Computed values

germanous oxide (space group Pca2$_{1}$) / DFT-r2SCAN / mean electronic permittivity 5.10 / mean static permittivity 10.0 / mean polar phonon 68 meV / mean phonon 38 meV
In$_{3}$SbS$_{6}$ (space group P2$_{1}$/m) / r²SCAN+rVV10 and r²SCAN / mean electronic permittivity 8.41
strontium gallate (space group Ama2) / DFT-r2SCAN / mean electronic permittivity 3.15
MgCuP (space group Pnma) / DFT-r2SCAN / mean electronic permittivity 13.34
orthorhombic BIT (space group Aea2) / DFT-r2SCAN / mean electronic permittivity 6.23
Ge2TeSe (space group R3m) / r²SCAN+rVV10 and r²SCAN / mean electronic permittivity 15.73
SrLaScO$_{4}$ (space group Cmc2$_{1}$) / DFT-r2SCAN / mean electronic permittivity 4.21
TaNiGa (space group F-43m) / DFT-r2SCAN / mean electronic permittivity 24.24
MgNbVO$_{6}$ (space group P4$_{2}$nm) / DFT-r2SCAN / mean electronic permittivity 7.17
HgGa4As4S (space group R3m) / DFT-r2SCAN / mean electronic permittivity 11.24
ordered Sn$_{0.5}$Ge$_{0.25}$Si$_{0.25}$ (space group I$\bar{4}$2d) / DFT-r2SCAN / mean electronic permittivity 17.81
ordered Hg$_{0.25}$Cd$_{0.75}$Se (space group P$\bar{4}$3m) / r²SCAN+rVV10 and r²SCAN / mean electronic permittivity 7.79
Sn5(PO4)6 (space group R-3) / DFT-r2SCAN / mean electronic permittivity 2.93
BaSrSnSe$_{4}$ (space group Ama2) / r²SCAN+rVV10 and r²SCAN / mean electronic permittivity 5.43
silicon dicarbodiimide (space group Pn$\bar{3}$m) / DFT-r2SCAN / mean electronic permittivity 2.47
CuHg$_{2}$BS$_{4}$ (space group I$\bar{4}$) / DFT-r2SCAN / mean electronic permittivity 10.06
Zn2SnSiAs4 (space group I-42m) / DFT-r2SCAN / mean electronic permittivity 12.96
Sr$_{3}$TiO$_{5}$ (space group I4/mcm) / DFT-r2SCAN / mean electronic permittivity 3.68
molybdic anhydride (space group Cmcm) / r²SCAN+rVV10 and r²SCAN / mean electronic permittivity 7.31; vs measured: MoO3 (Pnma): electronic permittivity = 5.31
InS (space group Pnnm) / DFT-r2SCAN / mean electronic permittivity 7.80 / mean static permittivity 13.7 / mean polar phonon 33 meV / mean phonon 22 meV
dysprosium orthoaluminate perovskite / DFT-r2SCAN / mean electronic permittivity 3.90 / mean static permittivity 16.4 / mean polar phonon 77 meV / mean phonon 50 meV; vs measured: static permittivity = 18 (perovskite, ceramic, at microwave frequency)
trirubidium arsenide (space group P6$_{3}$/mmc) / r²SCAN+rVV10 and r²SCAN / mean electronic permittivity 6.83
Nb2Se9 (space group P-1) / DFT-r2SCAN / mean electronic permittivity 8.50 / mean static permittivity 13.3 / mean polar phonon 11 meV / mean phonon 21 meV
dibismuth tritelluride (space group R3m) / r²SCAN+rVV10 and r²SCAN / mean electronic permittivity 18.95; vs measured: Bi2Te3 (phase not stated): electronic permittivity = 85 (in the basal plane, 15 K, infrared reflectance)